Cs₂CeW₃O₁₂ (R-3m); DFT (r2SCAN); n(W 5d) per atom summed over filled states 3.0; DOS-weighted average of E − E_VBM over occupied W 5d states -4.36 eV; n(O 2p) per atom summed over filled states 4.8; DOS-weighted average of E − E_VBM over occupied O 2p states -2.39 eV
RbU(BO3)2 (R-3); r2SCAN+U; n(Rb 4p) per atom summed over filled states 6.0; DOS-weighted average of E − E_VBM over occupied Rb 4p states -9.07 eV; n(U 6d) per atom summed over filled states 1.6; DOS-weighted average of E − E_VBM over occupied U 6d states -4.23 eV; n(U 5f) per atom summed over filled states 2.5; DOS-weighted average of E − E_VBM over occupied U 5f states -1.52 eV
Rb₂TcBr₆ (Fm-3m); r2SCAN+rVV10; n(Rb 4p) per atom summed over filled states 6.0; DOS-weighted average of E − E_VBM over occupied Rb 4p states -9.36 eV; n(Tc 4d) per atom summed over filled states 5.3; DOS-weighted average of E − E_VBM over occupied Tc 4d states -2.64 eV; n(Br 4p) per atom summed over filled states 5.4; DOS-weighted average of E − E_VBM over occupied Br 4p states -1.64 eV
ordered CsI₀.₆₂₅Br₀.₃₇₅ (R-3m); r2SCAN+rVV10; n(Cs 5p) per atom summed over filled states 6.0; DOS-weighted average of E − E_VBM over occupied Cs 5p states -6.78 eV; n(I 5p) per atom summed over filled states 5.8; DOS-weighted average of E − E_VBM over occupied I 5p states -0.29 eV; n(Br 4p) per atom summed over filled states 5.8; DOS-weighted average of E − E_VBM over occupied Br 4p states -0.77 eV
Sr₂Pd₃Si₅ (Ibam); DFT (r2SCAN); n(Pd 4d) per atom summed over filled states 9.3; mean energy of the filled palladium 4d states measured from the Fermi level -3.98 eV; n(Si 3p) per atom summed over filled states 3.0; mean energy of the filled silicon 3p states measured from the Fermi level -3.43 eV
CsNa3P4O12·4H2O (Imm2); DFT (r2SCAN); n(Cs 5p) per atom summed over filled states 6.0; DOS-weighted average of E − E_VBM over occupied Cs 5p states -5.53 eV; n(H 1s) per atom summed over filled states 0.4; DOS-weighted average of E − E_VBM over occupied H 1s states -5.94 eV; n(P 3p) per atom summed over filled states 1.2; DOS-weighted average of E − E_VBM over occupied P 3p states -5.22 eV
Mn₂VO₉ (P2₁); r2SCAN+U+rVV10; n(Mn 3d) per atom summed over filled states 4.7; DOS-weighted average of E − E_VBM over occupied Mn 3d states -5.14 eV; n(V 3d) per atom summed over filled states 2.9; DOS-weighted average of E − E_VBM over occupied V 3d states -3.98 eV; n(O 2p) per atom summed over filled states 4.6; DOS-weighted average of E − E_VBM over occupied O 2p states -3.23 eV
Ti₄SnS₈ (R-3m); DFT (r2SCAN); n(Ti 3d) per atom summed over filled states 2.7; mean energy of the filled titanium 3d states measured from the Fermi level -3.49 eV; n(Sn 5s) per atom summed over filled states 1.8; mean energy of the filled tin 5s states measured from the Fermi level -6.30 eV; n(Sn 5p) per atom summed over filled states 1.5; n(S 3p) per atom summed over filled states 4.6
Na2LaTcN4 (Pmn21); DFT (r2SCAN); n(La 5d) per atom summed over filled states 1.4; DOS-weighted average of E − E_VBM over occupied La 5d states -2.19 eV; n(La 4f) per atom summed over filled states 0.2; DOS-weighted average of E − E_VBM over occupied La 4f states -1.29 eV; n(Tc 4d) per atom summed over filled states 4.5; DOS-weighted average of E − E_VBM over occupied Tc 4d states -4.04 eV
Ti₃CrPd₁₂ (P4/mmm); DFT (r2SCAN); n(Ti 3d) per atom summed over filled states 2.6; mean energy of the filled titanium 3d states measured from the Fermi level -2.61 eV; n(Cr 3d) per atom summed over filled states 4.8; mean energy of the filled chromium 3d states measured from the Fermi level -1.55 eV; n(Pd 4d) per atom summed over filled states 9.3; mean energy of the filled palladium 4d states measured from the Fermi level -3.11 eV
Nb7B6C3 (Cmmm); DFT (r2SCAN); n(Nb 4d) per atom summed over filled states 4.0; n(B 2p) per atom summed over filled states 2.4; n(C 2p) per atom summed over filled states 3.2; mean energy of the filled carbon 2p states measured from the Fermi level -4.28 eV
RbGeB₃O₇ (Pna2₁); DFT (r2SCAN); n(Rb 4p) per atom summed over filled states 6.0; DOS-weighted average of E − E_VBM over occupied Rb 4p states -8.09 eV; n(Ge 4s) per atom summed over filled states 0.6; DOS-weighted average of E − E_VBM over occupied Ge 4s states -7.83 eV; n(Ge 4p) per atom summed over filled states 1.0; DOS-weighted average of E − E_VBM over occupied Ge 4p states -4.50 eV
ZrSnSi₂O₇ (C2); DFT (r2SCAN); n(Zr 4d) per atom summed over filled states 1.7; DOS-weighted average of E − E_VBM over occupied Zr 4d states -4.93 eV; n(Sn 5s) per atom summed over filled states 1.8; DOS-weighted average of E − E_VBM over occupied Sn 5s states -3.44 eV; n(Sn 5p) per atom summed over filled states 0.9; DOS-weighted average of E − E_VBM over occupied Sn 5p states -4.43 eV
LaPd₄Ag₂ (I4/mmm); DFT (r2SCAN); n(Ag 4d) per atom summed over filled states 9.8; mean energy of the filled silver 4d states measured from the Fermi level -4.60 eV
LaIrAuSn2 (P4/nmm); DFT (r2SCAN); n(La 5d) per atom summed over filled states 2.1; mean energy of the filled lanthanum 5d states measured from the Fermi level -2.32 eV; n(La 4f) per atom summed over filled states 0.2; mean energy of the filled lanthanum 4f states measured from the Fermi level -1.64 eV; n(Ir 5d) per atom summed over filled states 8.2; mean energy of the filled iridium 5d states measured from the Fermi level -2.52 eV
NpO₂(SO₄) (P2₁/c); r2SCAN+U; n(Np 6d) per atom summed over filled states 1.6; DOS-weighted average of E − E_VBM over occupied Np 6d states -3.91 eV; n(Np 5f) per atom summed over filled states 3.7; DOS-weighted average of E − E_VBM over occupied Np 5f states -1.60 eV; n(S 3p) per atom summed over filled states 1.2; DOS-weighted average of E − E_VBM over occupied S 3p states -6.19 eV
SrCaBiAmO₆ (P-1); DFT (r2SCAN); n(Am 5f) per atom summed over filled states 5.9; DOS-weighted average of E − E_VBM over occupied Am 5f states -1.33 eV; n(O 2p) per atom summed over filled states 4.9; DOS-weighted average of E − E_VBM over occupied O 2p states -2.66 eV
Cs₃La₂NpTe₆ (C2/m); r2SCAN+rVV10; n(Cs 5p) per atom summed over filled states 6.0; DOS-weighted average of E − E_VBM over occupied Cs 5p states -8.91 eV; n(La 5d) per atom summed over filled states 1.8; n(La 4f) per atom summed over filled states 0.2; DOS-weighted average of E − E_VBM over occupied La 4f states -1.32 eV; n(Np 6d) per atom summed over filled states 1.9
Y₃MnAu₅ (R-3); DFT (r2SCAN); n(Y 4d) per atom summed over filled states 2.2; mean energy of the filled yttrium 4d states measured from the Fermi level -2.81 eV; n(Mn 3d) per atom summed over filled states 5.4; mean energy of the filled manganese 3d states measured from the Fermi level -3.55 eV; n(Au 5d) per atom summed over filled states 9.6; mean energy of the filled gold 5d states measured from the Fermi level -5.06 eV
C₁₄H₈N₂O₄ (Pc); r2SCAN+rVV10; n(N 2p) per atom summed over filled states 2.7; DOS-weighted average of E − E_VBM over occupied N 2p states -6.76 eV
Sr₂PdSnO₆ (P2₁/c); DFT (r2SCAN); n(O 2p) per atom summed over filled states 5.1; DOS-weighted average of E − E_VBM over occupied O 2p states -2.28 eV
K2PbPaS4 (P2/m); r2SCAN+rVV10; n(Pa 5f) per atom summed over filled states 1.8; DOS-weighted average of E − E_VBM over occupied Pa 5f states -1.19 eV; n(S 3p) per atom summed over filled states 4.8; DOS-weighted average of E − E_VBM over occupied S 3p states -3.34 eV
CaZr₄Rh₅ (P4/mmm); DFT (r2SCAN); n(Zr 4d) per atom summed over filled states 2.9; mean energy of the filled zirconium 4d states measured from the Fermi level -3.10 eV; n(Rh 4d) per atom summed over filled states 8.4; mean energy of the filled rhodium 4d states measured from the Fermi level -3.02 eV
Ru2ZrGe (Fm-3m); DFT (r2SCAN); n(Ge 4p) per atom summed over filled states 2.7; DOS-weighted average of E − E_VBM over occupied Ge 4p states -4.85 eV
CuIn3 (P21/m); DFT (r2SCAN); n(Cu 3d) per atom summed over filled states 9.7; mean energy of the filled copper 3d states measured from the Fermi level -3.46 eV; n(In 5s) per atom summed over filled states 1.2; mean energy of the filled indium 5s states measured from the Fermi level -5.08 eV; n(In 5p) per atom summed over filled states 1.9; mean energy of the filled indium 5p states measured from the Fermi level -3.75 eV
LiCo(CO₃)₂·4H₂O (Cc); r2SCAN+U+rVV10; n(Co 3d) per atom summed over filled states 7.2; DOS-weighted average of E − E_VBM over occupied Co 3d states -1.51 eV; n(H 1s) per atom summed over filled states 0.4; DOS-weighted average of E − E_VBM over occupied H 1s states -6.69 eV; n(C 2p) per atom summed over filled states 1.4; DOS-weighted average of E − E_VBM over occupied C 2p states -5.97 eV
V₄CP₂ (P-62m); DFT (r2SCAN); n(V 3d) per atom summed over filled states 4.0; mean energy of the filled vanadium 3d states measured from the Fermi level -2.65 eV; n(C 2p) per atom summed over filled states 3.3; mean energy of the filled carbon 2p states measured from the Fermi level -4.58 eV; n(P 3p) per atom summed over filled states 3.7; mean energy of the filled phosphorus 3p states measured from the Fermi level -4.86 eV
BaOsO3 (Pm-3m); DFT (r2SCAN); n(Ba 5p) per atom summed over filled states 5.9; mean energy of the filled barium 5p states measured from the Fermi level -12.77 eV; n(Os 5d) per atom summed over filled states 5.7; mean energy of the filled osmium 5d states measured from the Fermi level -4.24 eV; n(O 2p) per atom summed over filled states 5.0; mean energy of the filled oxygen 2p states measured from the Fermi level -5.11 eV
CsCmPo₂ (R-3m); r2SCAN+rVV10; n(Cs 5p) per atom summed over filled states 6.0; DOS-weighted average of E − E_VBM over occupied Cs 5p states -8.95 eV; per-atom curium 6d orbital population (occupied states) 1.8; centroid of the occupied Cm 6d PDOS (VBM set to zero) -2.39 eV; per-atom curium 5f orbital population (occupied states) 7.1; centroid of the occupied Cm 5f PDOS (VBM set to zero) -3.42 eV
C7H5ClN4O (P21/c); r2SCAN+rVV10; n(N 2p) per atom summed over filled states 3.0; DOS-weighted average of E − E_VBM over occupied N 2p states -5.77 eV; n(Cl 3p) per atom summed over filled states 4.9; DOS-weighted average of E − E_VBM over occupied Cl 3p states -3.74 eV
C₇H₅Br₂NS (P2₁/c); r2SCAN+rVV10; n(S 3p) per atom summed over filled states 4.3; DOS-weighted average of E − E_VBM over occupied S 3p states -1.39 eV; n(Br 4p) per atom summed over filled states 5.0; DOS-weighted average of E − E_VBM over occupied Br 4p states -2.65 eV
Tl₃MnCr₂S₆ (C2/m); DFT (r2SCAN); n(Tl 6s) per atom summed over filled states 1.8; mean energy of the filled thallium 6s states measured from the Fermi level -5.27 eV; n(Tl 6p) per atom summed over filled states 1.0; n(Mn 3d) per atom summed over filled states 5.2; mean energy of the filled manganese 3d states measured from the Fermi level -3.51 eV; n(Cr 3d) per atom summed over filled states 4.7